{"compound": "β-silicon nitride", "system": "Si-vacancy pair (SiN–VN), charge +2, on the N site with 3 Si at 1.73 to 1.74 Å and the N site with 3 Si at 1.73 Å", "method": "r2SCAN meta-GGA", "remark": "leaves out electrons in basins with no nucleus", "Bader charge on a single Si atom at 1.3 Å from the defect centre [e]": 1.76, "Bader charge on a single Si atom at 1.4 Å from the defect centre [e]": 2.06, "Bader charge on a single Si atom at 1.9 Å from the defect centre [e]": 2.19, "Bader charge on a single N atom at 1.9 Å from the defect centre [e]": -2.30, "average Bader charge of 2 N atoms 2.7 Å from the defect center [e]": -2.29, "Bader charge on a single Si atom at 2.8 Å from the defect centre [e]": 2.83}
{"compound": "α-cristobalite SiO2(101) surface with 4.9 single silanol groups per nm²", "system": "surface Si atom (bonded to 3 O, and to Al of the adsorbate; 1.7 Å below the adsorbate-free surface's top heavy atom) beside reacted AlCl (turned into AlClHO (with OH from the slab, on O and Si)), coverage 0.61 per nm²", "method": "r2SCAN on r2SCAN+rVV10 geometries", "remark": "other products may be lower", "Q_Bader of Si (ground state) [e]": 1.83, "Bader charge of Si with the core hole (hole charge included) [e]": 2.11}
{"compound": "OH-terminated m-ZrO2(-111) (4.5 bridging OH nm⁻²)", "system": "Si atom (in SiH2; bonded to 2 H, and to 2 O and Zr of the surface) of reacted SiH2I2 (split into SiH2 (on O and Zr), I (on Zr) and I (with no bond to the surface)), coverage 0.75 per nm²", "method": "r2SCAN on r2SCAN+rVV10 geometries", "remark": "other products may be lower", "Q_Bader of Si (ground state) [e]": 2.92, "Bader charge of Si with the core hole (hole charge included) [e]": 2.52, "Bader electron gain ΔN of the adsorbate in response to core ionization (overestimates the transferred charge)": 0.44}
{"compound": "bare Si(100), with buckled dimers (p(2×2))", "system": "surface Si atom (bonded to 3 Si, and to N of the adsorbate; 0.3 Å below the adsorbate-free surface's top heavy atom; one of 2 alike) beside intact adsorbed Ta(NMe2)5, coverage 0.85 per nm²", "method": "r2SCAN on r2SCAN+rVV10 geometries", "remark": "partly dissociated, with a bond stretched by over 18%; at best metastable, as a reacted form is lower", "Q_Bader of Si (ground state) [e]": 0.49, "Bader charge of Si with the core hole (hole charge included) [e]": -0.49, "max–min spread in initial-state Si 2p3/2 chemical shifts among like atoms [eV]": 0.22}
{"compound": "Mo(110) with half a monolayer of O adsorbed at three-fold hollows in a (2×1) pattern", "system": "Si atom (bonded to 4 F, and to O of the surface) of intact adsorbed SiF4, coverage 0.89 per nm²", "method": "r2SCAN on r2SCAN+rVV10 geometries", "remark": "partly dissociated, with a bond stretched by over 18%; at best metastable, as a reacted form is lower", "Q_Bader of Si (ground state) [e]": 3.27, "Bader charge of Si with the core hole (hole charge included) [e]": 3.49, "Bader electron gain ΔN of the adsorbate in response to core ionization (overestimates the transferred charge)": 0.41}
{"compound": "zircon-type ZrSiO4", "system": "H interstitial defect (H_i), charge +1, atom: Si with 4 O at 1.60 to 1.71 Å, 2.2 Å from the defect", "method": "r2SCAN meta-GGA", "QTAIM atomic charge of Si in the ground state [e]": 3.18, "shift in the QTAIM atomic charge of Si from its value in the defect-free crystal [e]": -0.01}
{"compound": "bare CoSi2(111), ending in a Si-Co-Si trilayer", "system": "surface Si atom (bonded to 3 Co and Si, and to I of the adsorbate; level with the adsorbate-free surface's top heavy atom; one of 2 alike) beside reacted SiH2I2 (split into SiH2 (on Co and Si) and 2 × I (on Co and Si)), coverage 0.91 per nm²", "method": "r2SCAN on r2SCAN+rVV10 geometries", "remark": "other products may be lower", "Q_Bader of Si (ground state) [e]": 0.59, "Bader charge of Si with the core hole (hole charge included) [e]": -0.28}
{"compound": "bare RuAl(110)", "system": "Si atom (in ClSi; bonded to Cl, and to 2 Ru of the surface) of reacted Si2Cl6 (split into Cl3Si2 (on Ru) and 3 × Cl (on Al and Ru)), coverage 1.00 per nm²", "method": "r2SCAN on r2SCAN+rVV10 geometries", "remark": "other products may be lower", "Q_Bader of Si (ground state) [e]": 1.32, "Bader charge of Si with the core hole (hole charge included) [e]": 0.29, "Bader electron gain ΔN of the adsorbate in response to core ionization (overestimates the transferred charge)": 1.76}
{"compound": "sinoite (disilicon dinitride oxide)", "system": "F-P pair (FO–PSi), charge -2", "method": "r2SCAN meta-GGA", "Bader charge on a single Si atom at 3.3 Å from the defect centre [e]": 3.13, "Bader charge on a single N atom at 3.4 Å from the defect centre [e]": -2.31, "average Bader charge of 2 N atoms 3.9 Å from the defect center [e]": -2.30, "Bader charge on a single O atom at 4.0 Å from the defect centre [e]": -1.65, "Bader charge on a single N atom at 4.1 Å from the defect centre [e]": -2.31, "Bader charge on a single O atom at 4.1 Å from the defect centre [e]": -1.65}
{"compound": "clean NiSi(010) surface (indexed in Pnma with b as the shortest axis)", "system": "surface Si atom (bonded to 4 Ni and Si, and to Cl of the adsorbate; 0.1 Å above the adsorbate-free surface's top heavy atom) beside reacted GaCl3 (split into Cl2Ga (on Ni and Si) and Cl (on Si)), coverage 0.89 per nm²", "method": "r2SCAN on r2SCAN+rVV10 geometries", "remark": "the thin slab distorts; the surface is metastable, as it has a lower form; other products may be lower", "Q_Bader of Si (ground state) [e]": 0.91, "Bader charge of Si with the core hole (hole charge included) [e]": 0.13}
{"compound": "4H-SiC", "space_group": "P63mc", "system": "C on Si's site next to interstitial O, 4H polytype, charge 0, on the Si site with 4 C at 1.88 to 1.89 Å and the C site with 4 Si at 1.88 to 1.90 Å, atom: Si with 1 O at 1.61 Å and 3 C at 1.84 to 1.85 Å, 1.6 Å from the defect", "method": "r2SCAN meta-GGA", "QTAIM atomic charge of Si in the ground state [e]": 2.85, "shift in the QTAIM atomic charge of Si from its value in the defect-free crystal [e]": 0.12}
{"compound": "surface-hydroxylated m-HfO2(-111) (2.3 OH_t and 2.3 OH_br per nm²)", "system": "Si atom (bonded to 3 H and N; one of 2 alike) of intact adsorbed trisilylamine, coverage 0.76 per nm²", "method": "r2SCAN on r2SCAN+rVV10 geometries", "Q_Bader of Si (ground state) [e]": 2.71, "Bader charge of Si with the core hole (hole charge included) [e]": 2.02, "Bader electron gain ΔN of the adsorbate in response to core ionization (overestimates the transferred charge)": 0.17, "max–min spread in initial-state Si 2p3/2 chemical shifts among like atoms [eV]": 0.27}